Simulation summary

Task: estimate the r2SCAN-D4//ωB97X-D3(BJ) result for the gas-phase dissociative ionization e⁻ + Sb(SiMe3)Cl2 → SbCl2 + SiMe3⁺ + 2 e⁻ (remark: not checked against measurements).
Answer: thermochemical onset at 0 K 8.67 eV

Task: estimate the rev-vdW-DF2 result for the reaction of 5 TiF4(g) with 32 SiHCl3(g) to give Ti5Si3(s), 9 SiCl4(g), 20 SiCl3F(g) and 16 H2(g) (remark: this method missed its lab check, putting depositions too far uphill).
Answer: reaction energy without zero-point or thermal corrections -2.04 eV, Gibbs reaction energy at 200 °C, all gases at 1 bar each -4.73 eV, Gibbs reaction energy at 300 °C, all gases at 1 bar each -5.18 eV and Gibbs reaction energy at 400 °C, all gases at 1 bar each -5.66 eV